DFT results

[r2SCAN meta-GGA] amorphous indium gallium zinc oxide with an atomic ratio of In:Ga:Zn = 2:1:3, O atom (bonded to 1 In and 3 Zn; to 1 In and 2 Zn without the defect; 2.99 Å from the defect) at an O vacancy holding two H (charge +2; as one H on metal and a hydroxyl; the missing O was bonded to 1 Ga and 3 Zn; nearest metals Zn at 1.9 Å, Zn at 2.0 Å, Zn at 2.3 Å, Ga at 3.1 Å and Zn at 3.4 Å) (remark: such values missed their lab check; a learned potential made the glass): ¹⁷O NMR quadrupolar coupling parameter C_Q = 3.69 MHz, quadrupole asymmetry parameter η = 0.49
[r2SCAN meta-GGA] amorphous ternary oxide containing indium and gallium in a mole ratio of 1 to 5, O atom (bonded to 1 In and 3 Ga; to 1 In and 2 Ga without the defect; 3.82 Å from the defect) at an O vacancy (charge 0; the missing O was bonded to 3 Ga; nearest metals Ga at 1.9 Å, Ga at 2.2 Å, Ga at 2.4 Å, Ga at 2.6 Å and Ga at 3.9 Å) (remark: such values missed their lab check; a learned potential made the glass): ¹⁷O NMR quadrupolar coupling parameter C_Q = -2.21 MHz, quadrupole asymmetry parameter η = 0.82
[r2SCAN meta-GGA] amorphous ternary oxide containing gallium and zinc in a mole ratio of 1 to 2, O atom (bonded to 1 Ga and 3 Zn; 3.12 Å from the defect) at an O vacancy (charge 0; the missing O was bonded to 3 Ga; nearest metals Ga at 1.4 Å, Ga at 1.7 Å, Ga at 2.4 Å, Zn at 3.4 Å and Zn at 3.7 Å) (remark: such values missed their lab check; a learned potential made the glass; includes a lasting rearrangement of the glass): ¹⁷O NMR quadrupolar coupling parameter C_Q = -1.94 MHz, quadrupole asymmetry parameter η = 0.25
[r2SCAN meta-GGA] amorphous ternary oxide containing indium and zinc in a mole ratio of 2 to 1, O atom (bonded to 2 In and 2 Zn; 3.42 Å from the defect) at an O vacancy holding one H (charge -1; as H on metal; the missing O was bonded to 4 In; nearest metals In at 2.0 Å, In at 2.2 Å, In at 2.3 Å, In at 2.6 Å and Zn at 3.5 Å) (remark: such values missed their lab check; a learned potential made the glass; it may ionize in a larger cell; metals trap two of the electrons, and in HSE06 such forms are almost never as stable as charge +1): ¹⁷O NMR quadrupolar coupling parameter C_Q = -2.14 MHz, quadrupole asymmetry parameter η = 0.61